DFT results

LiVO2F2 (space group P21) | r2SCAN+U | Li capacity of the first oxidation step 105 mAh/g | specific capacity for the first step of reduction by lithium 63 mAh/g